Computed values

Lu2BiO2(103) surface in I4/mmm, no. 139, outermost layer O, subsurface Lu2Bi by DFT-r2SCAN -> out-of-plane displacement of outer oxygen atoms (positive away from the slab centre) 0.04 angstrom
MgGeP2 in I-42d, Sb on Ge's site, in the growth that favours it most by r2SCAN with HSE06 band edges -> formation energy at the VBM for charge state +1 0.07 eV, formation energy at the VBM for charge state 0 1.71 eV, formation energy at the VBM for charge state -1 3.55 eV